Computed values

Crystal	Space group	System	Functional	Remark	Result
CaSnS2	P4/mmm	-	PET-MAD-S 1.6+D3(BJ) (machine-learned potential)	-	c44 18.99 GPa; Poisson's ratio from the Hill-averaged bulk and shear moduli 0.277; longitudinal wave velocity of the polycrystalline aggregate 5.087 km s⁻¹; S-wave velocity of the polycrystalline material 2.825 km s⁻¹; Debye temperature Θ_D from the average sound velocity 326.3 K
BaRh2Si2	P21/c	Co_{Rh} (site 2 of 2), with 6.25% cobalt	DFT (PBEsol)	-	DOS within ~0.4 eV of E_F 0.346 states/eV per atom
ZrInSeS	R3m	-	r2SCAN-L	-	DOS within ~0.4 eV of E_F 0.436 states/eV per atom
La2RhPtP2	P-6m2	-	HSE06 hybrid DFT	doubtful: it includes the strain energy of another functional's geometry	E_f -1.53 eV per atom